{"formula": "cubic Laves phase YbRh₂", "case": "Ag_Rh, sublattice concentration 1/16", "xc": "PBEsol", "spin polarisation in the vicinity of the Fermi level [%]": -23.33, "largest local magnetic moment (spin contribution) [μ_B]": 0.237}
{"formula": "Mn₂IrCo₂PtGa₂", "sg": "P4̄m2", "xc": "r2SCAN", "unit-cell edge length a [Å]": 4.206, "unit-cell edge length c [Å]": 5.931}
{"formula": "RbKZnGe", "sg": "Amm2", "case": "neutral V_Ge (site 1 of 2), 32-atom host supercell", "xc": "r2SCAN", "remark": "doubtful: the moment doesn't fit the electron count, so bands are partly filled on this k-mesh", "net spin magnetization integrated over the cell [μ_B]": 1, "largest local magnetic moment (spin contribution) [μ_B]": 0.045}
{"formula": "Sr4RhAg", "case": "(010) film, about 14 Å thick (on the ordered crystal's own axes)", "xc": "PBEsol", "theoretical electronic band gap [eV]": 0.00}